formula; space group; case; functional; remark; result; lab value
monoclinic Cd4Hg2S3TeSe2; Cm, monoclinic; -1.2% isotropic strain within the (001) plane; SevenNet-0 (machine-learned potential); -; lowest zone-center optical phonon frequency (negative if imaginary) 23.30 cm⁻¹; -
tetragonal Ga7As6N; I-4m2, tetragonal; -; PET-MAD-S 1.6+D3(BJ) (machine-learned potential); -; "lowest zone-center optical phonon frequency (negative if imaginary) 50.40 cm⁻¹; average κ_L at 300 K 8.873 W/m·K; lattice thermal conductivity κ_⊥ (normal to c) at 300 K 9.938 W/m·K; lattice thermal conductivity (κ_xx + κ_yy + κ_zz)/3 at 300 K with one isotope per element 8.946 W/m·K"; -
rhombohedral ordered AlAs0.4Sb0.6; R-3m, rhombohedral; -; r2SCAN; -; lowest zone-center optical phonon frequency (negative if imaginary) 46.07 cm⁻¹; -
CaYAgIn; F-43m; -; PET-MAD-S 1.6 (machine-learned potential); -; "G_Hill 27.68 GPa; Young's modulus E in the Hill approximation 70.42 GPa; second-order elastic constant C11 72.89 GPa; second-order elastic constant C12 40.88 GPa; second-order elastic constant C44 39.93 GPa; polycrystalline Poisson's ratio ν (Hill average) 0.272"; -
trigonal Mg3RhCu2; P-3m1, trigonal; -; PET-OMat-S (machine-learned potential); -; "second-order elastic constant C44 25.58 GPa; polycrystalline Poisson's ratio ν (Hill average) 0.345; polycrystalline P-wave velocity 4.751 km/s; transverse wave speed c_T in a polycrystalline solid 2.310 km/s; θ_D from elastic constants 310.9 K"; -
cubic GaAl6BN8; F-43m, cubic; P = 6 GPa; PBEsol; -; average volume per atom 9.7 Å^3/atom; -
cubic Fr2CsAuF6; Fm-3m, cubic; -; PET-MAD-S 1.6 (machine-learned potential); -; average volume per atom 23.2 Å^3/atom; -
monoclinic TlHSe; Pm, monoclinic; lattice parameters set to CsHSe values; rev-vdW-DF2; -; calculated bandgap 0.92 eV; -
rhombohedral Pb3Ge4; R-3m, rhombohedral; -; r2SCAN; "doubtful; metallic, and in good metals electrons carry most of the heat; the lattice part leaves out scattering by electrons, so may be too high"; "average κ_L at 300 K 6.883 W/m·K; lattice thermal conductivity κ_⊥ (normal to c) at 300 K 7.944 W/m·K; c-axis lattice thermal conductivity at 300 K 4.759 W/m·K; lattice thermal conductivity (κ_xx + κ_yy + κ_zz)/3 at 300 K with one isotope per element 7.027 W/m·K"; -
monoclinic Y2NaAgS4; Pm, monoclinic; -; r2SCAN; doubtful: the cell and its end members may not have kept one structure; mixing energy relative to YAgS2 and YNaS2 in the P2/m structure 7.454 meV/atom; -
cubic LiCaZrAu; F-43m, cubic; -; r2SCAN; -; "density 6.516 g cm⁻³; average nearest-neighbor distance 3.027 angstrom; cell length a 6.991 angstrom; avg. NN distance at the Ca site (8 neighbors) 3.027 angstrom"; -
tetragonal Ba2SrCaCu; P4/mmm, tetragonal; -; vdW-DF-cx; -; average volume per atom 43.2 Å^3/atom; -
tetragonal ordered AlSb0.5As0.5; P4/mmm, tetragonal; under uniaxial strain of +1.2% in the [110] direction; HSE06; -; calculated bandgap 0.00 eV; -
cubic tantalum nitride; Pm-3m, cubic; lattice parameters set to WN values; mBEEF; -; D(E) averaged from about 0.2 eV below to about 0.2 eV above E_F 0.651 states/eV per atom; -
Zn6InSn; P-6m2; -; HSE12s; doubtful; D(E) averaged from about 0.2 eV below to about 0.2 eV above E_F 0.282 states/eV per atom; -
hexagonal zinc sulfide; P63mc, hexagonal; +1% isotropic strain within the (0001) plane; PBEsol; -; static dielectric constant κ 9.2; unstrained ZnS (cubic, F-43m): static permittivity = 8.2 (single crystal, free (constant stress))
tetragonal KAg2SbSe4; I-42m, tetragonal; -1% isotropic strain within the (100) plane; r2SCAN; without LO-TO splitting; highest phonon wavenumber at q = 0 (without LO–TO splitting) 246 cm⁻¹; -
monoclinic SrGeTa2O8; C2/m, monoclinic; -; PBEsol+U; doubtful; reciprocal of the direction-averaged inverse hole effective mass 1.998 m₀; -
rhombohedral Pb2BiI; R-3m, rhombohedral; -; PET-OMAD-S (machine-learned potential); -; bulk modulus B 30 GPa; -
monoclinic LaLuTa2O8; C2, monoclinic; -; PBEsol; -; "lowest zone-center optical phonon frequency (negative if imaginary) 97.26 cm⁻¹; ε_∞ (isotropic average) 4.793; direction-averaged n(0) 2.189"; -
cubic Cs2LiIrCl6; Fm-3m, cubic; -; r2SCAN; -; formation enthalpy -1.64 eV atom⁻¹; -
tetragonal Sc2Pd4ZnGa; P4/mmm, tetragonal; -; r2SCAN+rVV10; doubtful: it includes the strain energy of another functional's geometry; formation enthalpy -0.85 eV atom⁻¹; -
CdZn3Se4; R3m; -2.4% biaxial strain in the (11-20) plane; PET-OMAD-S (machine-learned potential); -; average volume per atom 23.1 Å^3/atom; -
In2Ga3P2Sb3; R3m; -; PET-OMAD-S (machine-learned potential); -; bulk modulus B 52 GPa; -
trigonal In3N2P; P3m1, trigonal; under uniaxial strain of +2% in the [11-20] direction; SevenNet-0 (machine-learned potential); -; "energy difference ΔE with respect to the unstrained lattice 1.874 meV/atom; uniaxial stress σ (positive in tension) 1.588 GPa"; -
rhombohedral RbInO2; R-3m, rhombohedral; -; LDA; -; lowest zone-center optical phonon frequency (negative if imaginary) 90.22 cm⁻¹; -
Pb2GeTe2F2; P-4m2; -; PET-MAD-S 1.6 (machine-learned potential); -; formation enthalpy -1.15 eV atom⁻¹; -
LiGaS2; I-42d; -; G0W0+BSE; -; RI at 589 nm (incl. excitons) 2.271; -
tetragonal Y2ScInN4; I4/mmm, tetragonal; -; PET-OMAD-S (machine-learned potential); -; average volume per atom 13.2 Å^3/atom; -
tetragonal MoNiAl2; P4/mmm, tetragonal; -; HSE06; doubtful: differences from other cells or methods may come from unequal k-meshes, smearings or other settings; "G_Hill 98.36 GPa; Young's modulus E in the Hill approximation 249.5 GPa; second-order elastic constant C11 276.9 GPa; second-order elastic constant C12 139.1 GPa; second-order elastic constant C13 120.6 GPa; second-order elastic constant C33 299.5 GPa"; -
rhombohedral BaSrPdGa; R3m, rhombohedral; P = 2 GPa; HSE06; without LO-TO splitting; highest phonon wavenumber at q = 0 (without LO–TO splitting) 180 cm⁻¹; -
monoclinic Cu2ZnGeS3Te; Cm, monoclinic; -; SCAN; doubtful: it includes the strain energy of another functional's geometry; formation enthalpy -0.43 eV atom⁻¹; -